Simulation summary

| formula | system | method | remark | result |
|---|---|---|---|---|
| pristine Ir(111) | surface Ir atom (bonded to 9 Ir, and to Cl of the adsorbate; level with the adsorbate-free surface's top heavy atom; one of 4 alike) beside reacted WOCl4 (split into Cl3OW (on Ir) and Cl (on Ir)), at a coverage of 0.98/nm² | RPBE ΔSCF on r²SCAN+rVV10 geometries | its lab check passed, but had no case like this; other products may be lower | Ir 4f7/2 core-level binding energy (CLBE, Fermi-level reference, aligned to one measured peak) 60.48 eV; Ir 4f7/2 relative binding energy (substrate line set to zero) -0.33 eV |
| amorphous In-Ga-Zn-O (In:Ga:Zn = 1:1:4) | O atom (neighbours Ga at 1.83 Å (which has 3 O), Zn at 1.94 Å (4 O), Zn at 1.99 Å (4 O), In at 2.53 Å (5 O); 2.96 Å from the defect) at an O vacancy (charge +1; the missing O was bonded to 1 Ga and 2 Zn; nearest metals Ga at 1.7 Å, Zn at 1.9 Å, Zn at 2.8 Å, Ga at 3.3 Å and Zn at 3.4 Å) | LAK on r²SCAN geometries | not checked against measurements; a learned potential made the glass; this form is never the stable one in HSE06 | isotropic component of the ¹⁷O hyperfine tensor -29.5 MHz; principal ¹⁷O HFCC (smallest in magnitude) -18.0 MHz; intermediate-magnitude principal component of the oxygen-17 hyperfine interaction -18.0 MHz; principal value of A(¹⁷O) with the largest magnitude -52.6 MHz |
| amorphous InGaZnO4 | O atom (of a hydroxyl; neighbours In at 2.24 Å (which has 5 O), In at 2.28 Å (6 O), In at 2.40 Å (5 O); H at 0.973 Å; 0.97 Å from the defect) at interstitial H (charge -1; as a hydroxyl; nearest metals Zn at 2.4 Å, Zn at 2.6 Å, In at 2.8 Å, In at 2.8 Å and In at 2.9 Å) | HSE06 on r²SCAN geometries | such values missed their lab check; a learned potential made the glass; it may ionize in a larger cell; metals trap two of the electrons, and in HSE06 such forms are almost never as stable as charge +1 | ¹⁷O quadrupolar coupling constant C_Q -6.25 MHz; electric field gradient asymmetry parameter 0.43 |
| slab of Si(111) whose top-layer atoms are each capped with one H | etch step (*Si)Ge(OH)3 + HF(g) → *SiH + GeF(OH)3(g) (HF breaking the last Ge-Si back bond), 1.15 nm² slab model | transition-state theory on HSE06-D3(BJ)//r²SCAN+rVV10 with a ωB97M-V cluster correction | r2SCAN+rVV10 missed its lab check on barriers | log10 of the reaction rate per free site in s⁻¹ from the gas phase at 1 Torr and 25 °C -25.8; log10 of the reaction rate per free site in s⁻¹ from the gas phase at 1 Torr and 250 °C -14.0; log10 of the reaction rate per free site in s⁻¹ from the gas phase at 1 Torr and 600 °C -7.6; log10(k/s⁻¹) for barrier crossing from the adsorbed state at 25 °C -23.9; log10(k/s⁻¹) for barrier crossing from the adsorbed state at 250 °C -8.5; log10(k/s⁻¹) for barrier crossing from the adsorbed state at 600 °C -0.3 |
| O interstitial in amorphous In-Ga-Zn-O (In:Ga:Zn = 3:1:1) | peroxide dumbbell when relaxed at charge 0, O–In 2.19/2.24 Å at one end, O–Zn 2.05 Å and O–In 2.21/2.22 Å at the other | DD-PBE0 | a learned potential made the glass; not checked against measurements, and a related check on crystals missed; a single hole may be bound too weakly; one site in one model | defect correlation energy U_eff -0.54 eV |
| aminated monoclinic HfO₂(001) with bridging NH₂ at 3.8 per nm² and bridging OH at 3.8 per nm² | etch step *Hf + *OH + HBr(g) → *Hf-Br + H2O(g) (HBr turning OH into H2O), A = 1.06 nm² per surface cell | rev-vdW-DF2//r²SCAN+rVV10 | not checked against measurements; other bonds change too; the surface is metastable, as it has a lower form | overall reaction energy, separated reactants to separated products 0.74 eV; energy of the adsorbed product state with respect to the separated reactants -1.27 eV; energy of the desorbed gaseous product relative to its adsorbed state 2.01 eV |
| beta-silicon nitride | defect pair of a Si monovacancy and an O interstitial, charge +3, spin 1/2, about C1 symmetry, nucleus: N with 1 N at 1.36 Å and 2 Si at 1.77 to 1.83 Å, 1.36 Å from the atom with the most spin | HSE06 | - | ¹⁴N Fermi contact hyperfine constant 3.16 MHz; dipolar hyperfine coupling T of ¹⁴N (A∥ = A_iso + 2T) 6.33 MHz; ¹⁴N nuclear quadrupole coupling constant 5.79 MHz; asymmetry parameter η 0.70; Voronoi spin population of the atom 0.107 electrons; net s-electron spin within the atom's projector augmented-wave sphere 0.002 electrons |
| gaseous GaH3(NH3)⁺ | doublet, in loosely held pieces, cation of: amminetrihydridogallium | ωB97X-D3(BJ) | - | shortest Ga–H interatomic distance 1.579 Å; Ga–N distance 4.195 Å |
| an O vacancy in amorphous Ga2O3 | - | r2SCAN | a learned potential made the glass; probably too shallow; leaves out levels buried in the valence band | σ_sites of the occupied KS defect level, charge 0 0.32 eV |
| bare Mo(110) surface | reaction Mo(PhEt)2 → C16H19Mo* + H* (by C-H scission; Mo(PhEt)2 = bis(ethylbenzene)molybdenum) at a full inhibitor layer of acetylacetone (enol) (bound by Hacac → C5H7O2* + ½ H2; 3.3 per nm²), less one molecule per cell,, slab cell with a surface area of 1.54 nm² | optB88-vdW//r²SCAN+rVV10 | not checked against measurements | apparent activation energy relative to the separated reactants -0.03 eV; energy barrier with respect to the adsorbed state 1.08 eV; ΔE‡ shift of the TS level by the inhibitor (inhibited − uninhibited, best site on each) 2.83 eV; reaction energy from the separated reactants to the adsorbed products -1.25 eV |
| Cu(CH3N(CH3)CH2CH(CH2)O)(dmap) adsorbed on Al-terminated θ-CuAl2(001) | dmap: 1-dimethylamino-2-propoxide | rev-vdW-DF2 | a bond is so stretched that an adsorbate may be little more than its pieces | q_ads (Bader) -2.43 e; work function shift on adsorption at 1 adsorbate per 1.83 nm² -1.10 eV; highest harmonic wavenumber of the adsorbate 3071 cm⁻¹ |
| single Mo atom on free-standing ML 1T-HfS₂ with a top-bottom S vacancy pair at the shortest possible separation | - | RPBE on r²SCAN+rVV10 geometries | not checked against measurements; assumes that the spin changes freely | energy barrier for passing through the monolayer from the landing site 1.57 eV |